First-principles data

| Compound | Space group | Case | Functional | Remark | Result | lab value |
|---|---|---|---|---|---|---|
| MoO3 | P4/ncc | - | rev-vdW-DF2 | - | E_f -2.1 eV per atom | MoO3 (Pnma): formation enthalpy -746.1 kJ/mol, or -1.933 eV/atom (298 K) |
| In4SiGe3O14 | R-3m | - | GGA-PBEsol | - | static relative permittivity 23 | - |
| BaMg2Zn2 | C2/m | - | GGA-PBEsol | - | intrinsic resistivity at 300 K 37 μΩ·cm | - |
| HfAu4 | I4/m | - | HSE06 hybrid DFT | without LO-TO splitting | top zone-centre optical mode 139 cm^-1 | - |
| AgAlSeS | I212121 | - | rMS-RPBEl | - | E_f -0.6 eV per atom | - |
| strontium hexafluorogermanate | Fm-3m | +2.4% (111) biaxial strain | TM | - | calculated smallest valence-to-conduction band gap at the same k-point 6.222 eV | - |
| ScZrRuPt | F-43m | +1% (001) biaxial strain | MS2 | doubtful | strain-induced change in total energy -0.555 meV per atom | - |
| L10 MnPd | - | +3% [001] uniaxial strain, lateral dimensions fixed | r2SCAN meta-GGA | - | calculated bandgap 0.0 eV | - |
| Hf2CB | I41/amd | - | r2SCAN meta-GGA | - | intrinsic resistivity at 300 K 9 μΩ·cm | - |
| HfV3N4 | I4/mmm | - | MACE-MPA-0 (machine-learned potential) | - | lowest q = 0 optical phonon frequency ν_opt (minus sign if imaginary) -71.93 cm^-1 | - |
| L12 AlPt3 | - | - | PET-OMat-S (machine-learned potential) | without LO-TO splitting | top zone-centre optical mode 205 cm^-1 | - |
| InAl2N3 | P3m1 | at 1.5 GPa | DFT-LDA | - | average volume per atom 12 Å³/atom | - |
| TiMoZnAl | Pmmm | - | SevenNet-0 (machine-learned potential) | - | E_f -0.3 eV per atom | - |
| La2TiTe | R-3m | - | HSE06 hybrid DFT | not the ground state; doubtful | E_f -0.6 eV per atom | - |
| Ba2SrMgS4 | Cmmm | - | PET-OMat-S (machine-learned potential) | - | average volume per atom 29 Å³/atom | - |
| VTi2SiC4 | P3m1 | using the TaTi2SiC4 cell parameters | WC | - | calculated bandgap 0.0 eV | - |
| inverse perovskite Ti3AlN | - | - | PET-OMAD-S (machine-learned potential) | - | average volume per atom 14 Å³/atom | - |
| VMoPtNi | Pmmm | - | GGA-PBEsol | - | DOS near EF (about ±0.2 eV) 0.898 states/eV per atom; average vF 3.254 10⁵ m/s; G_VRH 124.0 GPa; aggregate Young's modulus Y (VRH) 321.8 GPa; directionally averaged bare plasma frequency 5.421 eV; (ρλ)_avg over directions 8.038 10⁻¹⁶ Ω m² | - |
| Ti3Cu4 | I4/mmm | +1% (001) biaxial strain | r2SCAN meta-GGA | - | lowest q = 0 optical phonon frequency ν_opt (minus sign if imaginary) 114.9 cm^-1 | - |
| In3GaSb4 | Pm | - | WC | doubtful: it includes the strain energy of another functional's geometry | E_f -0.1 eV per atom | - |
| Sn3SeS5 | R3 | -2.25% [11-20] uniaxial strain, lateral dimensions fixed | r²SCAN+D3(BJ) | without LO-TO splitting | top zone-centre optical mode 344 cm^-1 | - |
| MgIn2SeS2Te | P1 | - | SevenNet-0 (machine-learned potential) | - | E_f -0.7 eV per atom | - |
| YLuPAsO8 | I-4m2 | - | LDA+U | - | calculated smallest valence-to-conduction band gap at the same k-point 4.250 eV | - |
| LaPtNiZn | R3m | - | HSE06 hybrid DFT | doubtful: differences from other cells or methods may come from unequal k-meshes, smearings or other settings | lowest q = 0 optical phonon frequency ν_opt (minus sign if imaginary) 76.56 cm^-1 | - |
| AsAlNP | P2221 | - | r2SCAN meta-GGA | - | DOS near EF (about ±0.2 eV) 0.087 states/eV per atom | - |
| CuNbAl2 | P4/mmm | - | r2SCAN meta-GGA | - | DOS near EF (about ±0.2 eV) 0.258 states/eV per atom; average vF 6.130 10⁵ m/s; G_VRH 94.73 GPa; aggregate Young's modulus Y (VRH) 234.1 GPa; second-order elastic constant C11 257.4 GPa; second-order elastic constant C12 96.69 GPa | - |
| PtSnS | Pca21 | - | HLE17 | doubtful: the gap is so narrow that the bands may be inverted | harmonic average of the effective mass of holes over crystal directions 0.414 mₑ | - |
| NaBaBi | F-43m | - | vdW-DF-C09 | - | E_f -0.7 eV per atom | - |
| Sn3Si2 | R3m | - | HSE06 hybrid DFT | doubtful: the gap is so narrow that the bands may be inverted | electron band mass 0.15 mₑ | - |
| BaIr | P63/mmc | - | GGA-PBEsol | doubtful | intrinsic resistivity at 300 K 9 μΩ·cm | - |
| LiIrIn2 | Fm-3m | - | GGA-PBEsol | - | DOS near EF (about ±0.2 eV) 0.364 states/eV per atom; average vF 8.953 10⁵ m/s; G_VRH 43.65 GPa; aggregate Young's modulus Y (VRH) 116.6 GPa; second-order elastic constant C11 143.1 GPa; second-order elastic constant C12 106.3 GPa | - |
| KRb3Zn2Se4 | Cm | - | GGA-PBEsol | - | average ε∞ 4.386; directionally averaged long-wavelength refractive index 2.094 | - |